BiIn₃Te₆ (P2₁/m), Inᵢ by r²SCAN+rVV10 with HSE06 band edges → (+1/0) thermodynamic transition level above the valence band edge 0.24 eV, (+1/0) thermodynamic transition level below the conduction band edge 0.00 eV
SrZrSe₃ (Pnma), (001) surface plane, Se termination above Sr, from the bulk band edges by HSE06 hybrid DFT → E_vac − E_CBM 4.27 eV
Ba₂Sr₃InAl₅ (P6̄m2), (0001) surface plane, half a plane of SrIn termination above Ba by r2SCAN meta-GGA → outward displacement of the outermost Sr atoms relative to the slab centre 0.09 Å, outward displacement of the outermost In atoms relative to the slab centre -0.50 Å
aragonite CaCO3 (Pnma), Ca vacancy by r²SCAN with HSE06 band edges (remark: further charges may be stable) → unpaired-spin count for q = -1 1, unpaired-spin count for q = -2 0.00
Zr₃SiO₈ (I4̄2m), V_O, site 8i at 0.2 0.2 0.42 by r²SCAN with HSE06 band edges → PL band width W(300 K) for hole capture by the 0 state 0.78 eV
Ca₂Zr₇O₁₆ (R3̄), (112̄3) surface plane, 5 O termination above 3 O, from the bulk band edges by HSE06 hybrid DFT → E_vac − E_CBM 2.07 eV
BaCrF₄ (I4/mcm), (100) surface plane, 2 F termination above BaCr, from the bulk band edges by r²SCAN+U → E_vac − E_CBM 1.85 eV
wurtzite InSb (P63mc), neutral In vacancy, In-rich by r²SCAN+rVV10 → ΔEf without atomic relaxation 3.07 eV